Crystal & Space group & Case & Method & Remark & E_form [eV/atom] \\
\hline
In2AsP & Imm2 & - & vdW-DF3-opt2 & doubtful: it includes the strain energy of another functional's geometry & -0.03 \\
CeBiTe & P4/nmm & - & PET-OMat-S (machine-learned potential) & - & -1.05 \\
CdV2O4 & Cmcm & - & LDA & not the ground state; doubtful: it includes the strain energy of another functional's geometry & -2.20 \\
Hg2Pb3SnS6 & P3m1 & - & r2SCAN & doubtful: it includes the strain energy of another functional's geometry & -0.45 \\
IrCoNi2Al4 & Amm2 & - & PET-OMat-S (machine-learned potential) & - & -0.70 \\
ZnInPSe & R3m & - & BLYP & - & -0.54 \\
Ba3SiCl2 & Immm & - & r2SCAN & - & -1.68 \\
PbSnZnSe3 & P3m1 & - & LDA & doubtful: it includes the strain energy of another functional's geometry & -0.31 \\
InBiSb2S3Te3 & Cm & Cm order with 100% unlike pairs & vdW-DF-C09 & doubtful: it includes the strain energy of another functional's geometry & -0.32 \\
Mg4Rh2IrAu & R-3m & - & SevenNet-0 (machine-learned potential) & - & -0.48 \\
CsCdSb & P63mc & - & PBEsol & - & -0.30 \\
Au6InSn & Cmmm & - & PBEsol & - & -0.10 \\